Simulation summary

Task: estimate the DFT (r2SCAN) result for zinc rhodate spinel.
Answer: crystal density 7.20 g/cm^3, energy above the convex hull of competing phases -39 meV atom⁻¹ and E<sub>coh</sub> per atom 4.53 eV per atom

Task: estimate the r2SCAN+rVV10 result for tripotassium arsenide (No. 194).
Answer: magnetization M 0.0 μB per atom